Computed values

- zinc zirconate (R-3, rhombohedral), (0001)-oriented surface, slab: large: the study of adsorption in HSE06+D4 (starting from r²SCAN's structures) HSE06-D4 Ead of F 2.39 eV
- calcium zirconate (R-3, rhombohedral), (0001)-oriented surface: the study of adsorption in HSE06+D4 (starting from r²SCAN's structures) HSE06-D4 Ead of F 1.58 eV
- ordered Hf0.75Zr0.25O2 (I-42m, tetragonal), (112)-oriented surface: the study of adsorption in HSE06+D4 (starting from r²SCAN's structures) (remark: on one of two sides that nearly tie) HSE06-D4 Ead of F 0.71 eV
- SrCdHf2O6 (P42/nmc), (100) surface: the study of adsorption in HSE06+D4 (starting from r²SCAN's structures) HSE06-D4 Ead of F 0.27 eV
- Ba2HfO4 (I4/mmm, tetragonal), (001)-oriented surface: the study of adsorption in HSE06+D4 (starting from r²SCAN's structures) HSE06-D4 Ead of F 0.81 eV
- BaAl2ZrO6 (P-1, triclinic), (001)-oriented surface: the study of adsorption in HSE06+D4 (starting from r²SCAN's structures) HSE06-D4 Ead of F 2.33 eV
- Ca6Sc2O9 (P-3m1, trigonal), (0001)-oriented surface: the study of adsorption in HSE06+D4 (starting from r²SCAN's structures) HSE06-D4 Ead of F 2.15 eV
- tricalcium aluminate (I4/mmm, tetragonal), (001)-oriented surface: the study of adsorption in HSE06+D4 (starting from r²SCAN's structures) HSE06-D4 Ead of F 1.54 eV
- rock salt barium oxide, (100)-oriented surface: the study of adsorption in HSE06+D4 (starting from r²SCAN's structures) HSE06-D4 Ead of F 0.58 eV
- ordered Hf0.5Zr0.5O2 (P2_1, monoclinic), (102)-oriented surface: the study of adsorption in HSE06+D4 (starting from r²SCAN's structures) HSE06-D4 Ead of F 0.82 eV
- SrBe4O5 (C2, monoclinic), (001)-oriented surface: the study of adsorption in HSE06+D4 (starting from r²SCAN's structures) HSE06-D4 Ead of F 1.87 eV
- orthorhombic calcium hafnate, (001)-oriented surface: the study of adsorption in HSE06+D4 (starting from r²SCAN's structures) HSE06-D4 Ead of F 0.39 eV